We ran DFT (PBEsol) on CdSe (space group P63mc, #186) (on the lattice of CdS) and found that its theoretical Eg^dir is 0.741 eV. Experimentally, unstrained CdSe (α, P63mc) has a band gap of 1.74 eV (298 K).

We ran MACE-MPA-0 (machine-learned potential) on AlTaO4 (space group P-4m2, #115) and found that its enthalpy of formation is -2.9 eV atom⁻¹.

We ran optB88-vdW on zinc-blende Si0.5Ge0.5 (space group F-43m, #216) (+1.6% biaxial strain in the (001) plane) and found that its energy relative to the unstrained structure is 4.849 meV/atom and its direction-averaged in-plane stress σip (positive for tension) is 2.136 GPa.

When CaTi2O5 (space group Pmmn, #59) (at 5 GPa) is calculated with PET-MAD-S 1.6 (machine-learned potential), the volume per atom is 12 Å3/atom.

When a sheet of InI3 is calculated with DFT (PBEsol) (remark: without LO-TO splitting), the highest-frequency Γ mode without LO–TO splitting is 175 cm-1.

When Fe2CoMo3O12 (space group Cmm2, #35) is calculated with r2SCAN meta-GGA, the net magnetic moment μ is 0.2 μ_B/atom.

When L10 PdNi is calculated with PET-OMat-S (machine-learned potential), the elastic tensor component C44 is 102.8 GPa, the polycrystalline Poisson's ratio ν (Hill average) is 0.333, the vL (polycrystal) is 5.028 km/s, the transverse acoustic velocity vT in polycrystalline form is 2.514 km/s and the elastic-constant Debye temperature TD is 355.6 K.

When AgGaSSe (space group I212121, #24) is calculated with DFT (PBE), the volume per atom is 24 Å3/atom.

When Al2PAs (space group P3m1) (-3% biaxial strain in the (11-20) plane) is calculated with DFT (PBEsol), the (11-20) out-of-plane strain is 2.446 %.

When a freestanding sheet of MoTe2 is calculated with SCAN, the theoretical Eg^dir is 1.254 eV.

When LuYFe4 (space group F-43m, #216) is calculated with PET-OMat-S (machine-learned potential), the lowest zone-center optical phonon frequency (negative if imaginary) is 128.4 cm-1.

We ran GFN1-xTB (tight binding) on Ge7Si5 (space group P3m1) (+3% biaxial strain in the (10-10) plane) and found that its volume per atom is 24 Å3/atom.